DFT results

| Compound | Space group | System | Method | Remark | Result |
|---|---|---|---|---|---|
| As₂S₃ | - | two-dimensional crystal, -2% uniaxial strain in its plane, at right angles to a shortest lattice vector | DFT (PBEsol) | without LO-TO splitting | highest optical phonon frequency at Γ 399 cm-1 |
| HfZr₃CN₃ | P3m1, trigonal | +2.25% shear strain between [1-100] and [0001] | SevenNet-0 (machine-learned potential) | - | strain energy 1.767 meV per atom; stress in shear 2.024 GPa |